First-principles data

## Al3BSb4 [R3m], pressure: 0.5 GPa
r2SCAN meta-GGA results
volumetric change: -0.813 %